First-principles data

the reaction SiH4* + I* → SiH3* + HI* on Si-terminated Mo3Si(110)
functional: r²SCAN+rVV10//rev-vdW-DF2
remark: not checked against measurements
ΔE_rxn (species adsorbed separately): 1.11 eV

the reaction CH2CH* → CH2C* + H* on Si-terminated tetragonal MoSi2(112)
functional: r²SCAN+rVV10//rev-vdW-DF2
remark: not checked against measurements; the surface itself rearranges
ΔE_rxn (species adsorbed separately): -0.30 eV

CCHC* dissociation into CHC* and C* on Rh(211)
functional: RPBE//rev-vdW-DF2
remark: not checked against measurements
ΔE_rxn (species adsorbed separately): -0.83 eV

CH3CH2CH2CH3(ads) → CH3CH2CH2CH2(ads) + H(ads) on Al3Sc(111) with mixed Al/Sc termination
functional: r²SCAN+rVV10//rev-vdW-DF2
remark: not checked against measurements
ΔE_rxn (species adsorbed separately): -0.02 eV

bare Ru(0001) slab, reaction Ta(NtBu)(NMe2)3 → Ta(NtBu)(NMe2)2* + NMe2* (Ta(NtBu)(NMe2)3 = (tert-butylimido)tris(dimethylamido)tantalum) at a full inhibitor layer of (dimethylamino)trimethylsilane (bound by SiMe3(NMe2) → SiC5H14N* + ½ H2; 1.9 per nm²), 1.57 nm² cell
functional: r²SCAN+rVV10
remark: not checked against measurements; the inhibitors move aside, over an unknown barrier
E(adsorbed products) − E(separated reactants): 1.32 eV

the reaction SiOC(CH3)(CHC(CH3)(O))* → acac* + Si* on Ir(111), acac: acetylacetonate
functional: RPBE//rev-vdW-DF2
remark: not checked against measurements
ΔE_rxn (species adsorbed separately): 0.18 eV

reaction AlCpI* → AlI* + (Cp)* on Al/Rh-terminated RhAl(110)
functional: r²SCAN+rVV10//rev-vdW-DF2
remark: this method puts whole depositions too far uphill
ΔE_rxn (species adsorbed separately): 0.15 eV

*SiBrCl2 → *SiBrCl + *Cl on C54-TiSi2(111) (Si-terminated)
functional: optB88-vdW//rev-vdW-DF2
remark: not checked against measurements
ΔE_rxn (species adsorbed separately): 0.13 eV

amorphous SiO2 with a free OH density of 1.4 nm⁻², etch step (*O)3SiF + HF(g) + H2O(g) → (*O)2SiF2 + *OH + H2O(g) (HF breaking the Si-O back bond, with H2O as the proton's relay), at the Si that starts bonded to F at 1.58, O at 1.62, O at 1.64 and O at 1.66 Å, whose 1.66 Å bond breaks, 1.45 nm² cell
functional: r²SCAN+rVV10
remark: not checked against measurements; one patch of a glass that a learned potential made; one site of one small amorphous model; the surface is metastable, as it has a lower form
reaction energy ΔE at the most favourable site found (isolated reactants to isolated products): -2.01 eV
energy of reaction from infinitely separated reactants to surface-bound products prior to desorption: -2.50 eV

the reaction Mo(CH2CHCH2)(CO)2* → Mo(CH2CHCH2)(CO)* + CO* on Mo(110)
functional: r²SCAN+rVV10//rev-vdW-DF2
remark: this method puts whole depositions too far uphill
ΔE_rxn (species adsorbed separately): 0.08 eV

Cu2O(100) slab with 5.6 bridge-bonded OH per nm² (native Cu oxide model), reaction [C4H9O3P]H* + HfCl4 → [C4H9O3P]HfCl3* + HCl at a full inhibitor layer of butylphosphonic acid (bound by BuPO3H2 + OH* → PC4H10O3* + H2O; 5.6 per nm²), less one molecule per cell,, 1.43 nm² cell
functional: rev-vdW-DF2//r²SCAN+rVV10
remark: not checked against measurements; a chelated product may be lower; the reference layer relaxed to a lower form
energy of the separated products relative to the separated reactants: 1.04 eV

the reaction SiHI2* → SiHI* + I* on Si-terminated tetragonal WSi2(112)
functional: rev-vdW-DF2
remark: not checked against measurements
ΔE_rxn (species adsorbed separately): -0.55 eV

amorphous Si3N4, reaction Si-N + NH3 → Si-NH2 + H-N of one molecule with one Si-N bond, at one 1.8 Å bond picked for a low transition state, with the attacked Si bonded to 4 N, and the leaving N to 3 Si at angles of 114° and 115° to the bond
functional: PBE0-D3(BJ) on r²SCAN+rVV10 geometries
remark: the same calculation in r2SCAN+rVV10 missed its lab check on reaction energies; a learned potential made the glass; other bonds change too; the attacked bond doesn't fully break
reaction energy relative to the gas-phase molecule and the pristine glass (negative = exothermic): 0.24 eV

the reaction Al(CH3CH(CH2)CH3)3* → Al(CH3CH(CH2)CH3)2* + CH3CH(CH2)CH3* on Al-terminated θ-CuAl2(001)
functional: optB88-vdW//rev-vdW-DF2
remark: this method puts whole depositions too far uphill
ΔE_rxn (species adsorbed separately): -0.27 eV

the reaction SiF3N(CH3)2* → N(CH3)2* + SiF3* on Si-terminated IrSi(011) (axes b < a < c)
functional: RPBE//rev-vdW-DF2
remark: not checked against measurements
ΔE_rxn (species adsorbed separately): -0.88 eV

OH-terminated amorphous HfO2 (6.7 OH nm⁻²), reaction Hf(NMe2)4 → HfC8H24N4(H)* (in which the surface's O-H bond parts, with what it took from the surface in brackets; Hf(NMe2)4 = tetrakis(dimethylamido)hafnium) at a full inhibitor layer of (dimethylamino)trimethylsilane (bound by SiMe3(NMe2) + H* → SiC3H9* + C2H7N; 2.5 per nm²), less one molecule per cell,, 1.19 nm² cell
functional: HSE06-D3(BJ)//r²SCAN+rVV10
remark: not checked against measurements; one patch of a glass that a learned potential made
E(adsorbed products) − E(separated reactants): -1.55 eV

surface reaction Al(N(CH3)2)F2(ads) → AlF2(ads) + N(CH3)2(ads) on IrAl(110), Al/Ir-terminated
functional: rev-vdW-DF2
remark: this method puts whole depositions too far uphill
ΔE_rxn (species adsorbed separately): 0.37 eV

cyclo[C(CH3)(SiH)CHCHCHCH]* → cyclo[C(CH3)(Si)CHCHCHCH]* + H* on Si-terminated PtSi(011) (b < a < c)
functional: rev-vdW-DF2
remark: not checked against measurements
ΔE_rxn (species adsorbed separately): -0.28 eV

GaN(10-10) with each topmost Ga capped by one OH and each topmost N by one H, etch step *Ga + *OH + HI(g) → *Ga-I + H2O(g) (HI turning OH into H2O), 0.99 nm² cell
functional: HSE06-D3(BJ)//r²SCAN+rVV10
remark: not checked against measurements
energy of the separated products relative to the separated reactants: -0.94 eV

surface reaction Al(CH3CH(CH2)CH3)F2(ads) → AlF2(ads) + CH3CH(CH2)CH3(ads) on CoAl(110), Al/Co-terminated
functional: r²SCAN+rVV10//rev-vdW-DF2
remark: this method puts whole depositions too far uphill; the slab's lower magnetic state isn't used
ΔE_rxn (species adsorbed separately): -0.35 eV

splitting of AlH(CH3)2* into AlH(CH3)* and CH3* on the Al3Ti(110) surface with aluminum as the outermost layer
functional: optB88-vdW//rev-vdW-DF2
remark: this method puts whole depositions too far uphill
ΔE_rxn (species adsorbed separately): 0.02 eV

the reaction cyclo[CH2CH2CH2CH2CH2CH2CHCH]* → cyclo[CH2CH2CH2CHCH2CH2CHCH]* + H* on Cu(111)
functional: RPBE//rev-vdW-DF2
remark: not checked against measurements
ΔE_rxn (species adsorbed separately): 1.60 eV

H-terminated Si(001)-(2×1) except at the reaction site, reaction SiH2CH3* + H* → SiH2* + CH4(g) (elimination from an adsorbed fragment; the group's CH3 leaves with the other site's H) at neighbouring atoms of two dimers in one row (Si-SiH2CH3 and Si-H), 2.36 nm² cell
functional: ωB97M-V//r²SCAN+rVV10
remark: not checked against measurements; the path's product lies well above the lowest
reaction energy including product desorption: 2.74 eV
reaction energy to the adsorbed products, before desorption: 2.57 eV
energy required to desorb the gaseous product: 0.17 eV

CH3CH(CH3)NCHCNCH(CH3)CH3_ads → CH3CH(CH3)NCHCNC(CH3)CH3_ads + H_ads on silicon-terminated NiSi2(111)
functional: r²SCAN+rVV10//rev-vdW-DF2
remark: not checked against measurements
ΔE_rxn (species adsorbed separately): 0.28 eV